Simulation summary

r2SCAN gives a (0 0 1)-oriented surface of orthorhombic KZrF<sub>5</sub> (Immm, orthorhombic) (film thickness 4.6 Å) an electron affinity χ of 3.10 eV.
r2SCAN gives a (1 1 0)-oriented surface of cubic Cs<sub>2</sub>GeBr<sub>6</sub> (Fm-3m, cubic) (film thickness 11.3 Å) an electron affinity χ of 5.27 eV.
r2SCAN gives a (11-20)-oriented surface of rhombohedral Ge<sub>5</sub>S<sub>2</sub>Se<sub>2</sub>Te (R3m, rhombohedral) (film thickness 5.9 Å) an electron affinity χ of 4.27 eV.
PBEsol gives a (1 0 0)-oriented surface of tetragonal ordered In<sub>0.2</sub>Al<sub>0.8</sub>N (I-4, tetragonal) (film thickness 7.1 Å) an electron affinity χ of 5.32 eV.
Measurements on CdSe (P63mc) find an electron affinity of 4.95 eV (approximate value). r2SCAN+rVV10 gives a (1 1 0)-oriented surface of cubic CdSe (F-43m, cubic) (film thickness 8.6 Å) an electron affinity χ of 4.27 eV.
r2SCAN+D3(BJ) gives a two-dimensional crystal of monoclinic RhSbSe<sub>4</sub> (C2/m, monoclinic) (4L) an electron affinity χ of 4.97 eV.
r2SCAN predicts that the (11-20) surface of KLaS2 (R-3m) (10.6 Å film) has an electron affinity χ of 1.93 eV.
SG4 predicts that the (001) surface of Y2GeSb (Cmcm) (4.1 Å film) has an electron affinity χ of 3.14 eV.
TPSS predicts that a (1 0 0)-oriented surface of orthorhombic Pb<sub>2</sub>CdS<sub>3</sub> (Immm, orthorhombic) (film thickness 8.0 Å) has an electron affinity χ of 3.14 eV.
r2SCAN+D3(BJ)-ATM predicts that a (1 1 0)-oriented surface of orthorhombic Sr<sub>2</sub>MgBi<sub>2</sub> (Cmc2<sub>1</sub>, orthorhombic) (film thickness 14.1 Å) has an electron affinity χ of 2.30 eV.
HSE06+D3 gives a sheet of LaH2Cl (R-3m) (3 layers) an electron affinity χ of 3.40 eV.
HISS gives the (110) surface of Pb3Sn2SeTe4 (I4/mmm) (12.6 Å film) an electron affinity χ of 3.55 eV.
r2SCAN predicts that a (11-20)-oriented surface of rhombohedral NaHgF<sub>3</sub> (R3c, rhombohedral) (film thickness 5.9 Å) has an electron affinity χ of 4.60 eV.
LDA gives the (110) surface of CdSbO2Cl (P21/m) (13.2 Å film) an electron affinity χ of 4.27 eV.
PBEsol gives a (0 1 0)-oriented surface of rhombohedral Cd<sub>4</sub>HgS<sub>3</sub>Se<sub>2</sub> (R3m, rhombohedral) (film thickness 8.4 Å) an electron affinity χ of 4.47 eV.
HSE06 predicts that a (1 0 1)-oriented surface of tetragonal Ga<sub>2</sub>Te<sub>5</sub> (I4/m, tetragonal) (film thickness 20.6 Å) has an electron affinity χ of 4.04 eV.
r2SCAN predicts that a (1 0 0)-oriented surface of orthorhombic Sr<sub>2</sub>ZnSb<sub>2</sub> (Cmc2<sub>1</sub>, orthorhombic) (film thickness 6.9 Å) has an electron affinity χ of 3.17 eV.
PBEsol gives the (100) surface of Rb2CaCl2I2 (I4/mmm) (10.6 Å film) an electron affinity χ of 1.72 eV.
HSE06+D3 gives a two-dimensional crystal of monoclinic ordered MoSe<sub>0.5</sub>S<sub>1.5</sub> (Pm, monoclinic) (1L) (remark: doubtful) an electron affinity χ of 4.15 eV.
TASK gives a two-dimensional crystal of monoclinic Mo<sub>2</sub>S<sub>2</sub>SeTe (Pm, monoclinic) (2L) (remark: doubtful) an electron affinity χ of 3.51 eV.
BLYP predicts that a (11-20)-oriented surface of rhombohedral MgPb<sub>3</sub>SnS<sub>5</sub> (R3m, rhombohedral) (film thickness 6.1 Å) has an electron affinity χ of 3.53 eV.
mBEEF predicts that a (0 1 0)-oriented surface of wurtzite-stannite Ag<sub>2</sub>ZnSiS<sub>4</sub> (film thickness 13.8 Å) has an electron affinity χ of 3.47 eV.
TM predicts that the (010) surface of Ca2AlBiO6 (P21/c) (5.6 Å film) has an electron affinity χ of 3.84 eV.
BEEF-vdW predicts that the (010) surface of BaLaCuS3 (P21/m) (6.1 Å film) (remark: doubtful: the result may have an error that comes from the set-up or the analysis) has an electron affinity χ of 3.09 eV.